- interstitial H in amorphous InGaZnO4, 168-atom sample no. 2: DD-PBE0 (remark: a learned potential made the glass; not checked against measurements) depth of the (+1/-1) level below the conduction band edge with each charge state at its most stable site and only the hydride counted at -1 -0.39 eV, Ec − E(+1/-1), lowest-energy site for each charge state -0.31 eV